Within DD-RSH-CAM, Mg-site As (As_Mg) in MgZnO2 (#26) (an ordered alloy) (remark: the host's gap may be too wide) is found to have a (+/3+) transition level above the valence band of 3.48 eV and a (+/3+) transition level below the conduction band of 2.25 eV.
Within HSE06, the Ga–Hf complex (Ga_Al–Hf_Al) in theta-Al2O3 (in its lowest form at each charge) (remark: its two charges lie on unlike sites or axes; not checked against measurements) is found to have a (−/+) transition level above the valence band of 5.38 eV, a pressure coefficient of the (+1/-1) charge transition level with respect to the valence band edge of 1 meV/GPa and a d[E_C − ε(+1/-1)]/dP of 45 meV/GPa.
As-site I (I_As) in Al4Sb3As (#215) (an ordered alloy) was studied in HSE06 (remark: spin-orbit coupling matters here, and is left out; a charge may not be stable), where its (+/2+) double donor level above the valence band equals 1.16 eV, its (+/2+) double donor level below the conduction band equals 0.26 eV, its (0/+) donor level above the valence band equals 1.25 eV and its (0/+) donor level below the conduction band equals 0.18 eV.
The Ca–vacancy complex (Ca_Al–Vac_Al) in AlN (net spin 0 μB at charge 0 and 1 μB at charge -1) was studied in HISS (remark: this method missed its lab check), where its (−/0) acceptor level above the valence band equals 2.46 eV and its (−/0) acceptor level below the conduction band equals 4.15 eV.
Within DD-r2SCAN, Sb on the Ga site (Sb_Ga) in GaSb (net spin 0 μB at charge +2 and 1 μB at charge +1) is found to have a (+/2+) double donor level above the valence band of 0.29 eV and a (+/2+) double donor level below the conduction band of 0.42 eV.
Within HSE06, an interstitial W atom (W_i) in Al2SbAs (#115) (an ordered alloy) (remark: a lower state may be missing; spin-orbit coupling matters here, and is left out; less sure for a partly filled d or f shell; a charge may not be stable; this method missed its lab check) is found to have a (+/2+) double donor level above the valence band of 0.24 eV and a (+/2+) double donor level below the conduction band of 1.10 eV.
An interstitial Pt atom (Pt_i) in In4AsP3 (#215) (an ordered alloy) was studied in G0W0 from r2SCAN + r2SCAN+rVV10 relaxation energies (remark: a lower state may be missing; spin-orbit coupling matters here, and is left out; less sure for a partly filled d or f shell; not converged with the cell's size; not checked against measurements), where its (0/+) donor level above the valence band equals 0.35 eV.
Ge-site Al (Al_Ge) in alpha-quartz GeO2 (#152) (net spin 2 μB at charge +1 and 1 μB at charge 0, in a metastable form at charge +1) was studied in DD-r2SCAN, where its (0/+) donor level above the valence band equals 1.72 eV and its (0/+) donor level below the conduction band equals 6.11 eV.
Al-site Ce (Ce_Al) in rhombohedral LaAlO3 was studied in HSE06 (remark: less sure for a partly filled d or f shell; r2SCAN misplaces the host's 4f levels; the host's gap may be too narrow; not checked against measurements), where its (0/+) donor level above the valence band equals 4.17 eV and its (0/+) donor level below the conduction band equals 1.30 eV.
The Zr–O complex (Zr_Si–O_i) in α-quartz SiO2 (net spin 1 μB at charge -1 and 0 μB at charge -2, in a metastable form at charge -1) was studied in HISS (remark: this method missed its lab check), where its (2−/−) double acceptor level above the valence band equals 4.81 eV and its (2−/−) double acceptor level below the conduction band equals 4.17 eV.
Zr-site Be (Be_Zr) in monoclinic ZrO2 (#14) (net spin 1 μB at charge -1 and 0 μB at charge -2) was studied in HISS (remark: it has rearranged away from the named sites; one charge is never the lowest (negative U); this method missed its lab check), where its (2−/−) double acceptor level above the valence band equals 1.47 eV and its (2−/−) double acceptor level below the conduction band equals 4.67 eV.
Within HSE06, W on Al's site in InAlP2 (P-4m2) (remark: spin-orbit coupling matters here, and is left out; less sure for a partly filled d or f shell; a charge may not be stable) is found to have a (+/2+) double donor level above the valence band of 0.10 eV and a (+/2+) double donor level below the conduction band of 2.17 eV.